Calculated properties

compound  symmetry  case  functional  remark  result
Ge4S2SeTe  R3m  neutral Ge-on-S antisite (site 1 of 2), 32-atom cell, from the pure elements  HSE06  doubtful: it includes the strain energy of another functional's geometry  formation energy 1.87 eV
CaPd<sub>2</sub>GaGe  #129  -  HSE06  -  electronic DOS in a window of about ±0.2 eV centered on the Fermi energy 0.438 states/eV per atom
ScIn5N6  P3m1  neutral In vacancy (site 5 of 5), 36-atom cell  HSE06  -  M<sub>tot</sub> per cell 3 μB; maximum site-projected spin moment 0.560 μB
Al2PAs  I-42d  -  MACE-MPA-0 (machine-learned potential)  -  C<sub>44</sub> 56.39 GPa; Poisson's ratio (Voigt–Reuss–Hill average) 0.304; hardness (Vickers, empirical estimate) 6.250 GPa; polycrystalline longitudinal sound velocity 6.973 km s⁻¹; S-wave velocity of the polycrystalline material 3.700 km s⁻¹; θ<sub>D</sub>^el 439.7 K